DFT results

HgNaCl₃ [Pnma], holes / r2SCAN + SOC / maximum power factor divided by relaxation time at 300 K 6.7 ×10¹⁰ W/(m K² s) / maximum power factor divided by relaxation time at 600 K 9.9 ×10¹⁰ W/(m K² s) / maximum power factor divided by relaxation time at 900 K 13 ×10¹⁰ W/(m K² s)